Simulation summary

compound, space group, case, method, computed bandgap energy [eV]
W2CuTlO8, P2, -, DFT (r2SCAN), 0.00
LiBePO4 (lithium beryllium phosphate), R3, start: r²SCAN, GW (G₀W₀@r2SCAN), 10.02
Al3V3NbHf2, R-3m, -, DFT (r2SCAN), 0.00
Cs2GeIF5, R32, -, r2SCANh, 4.20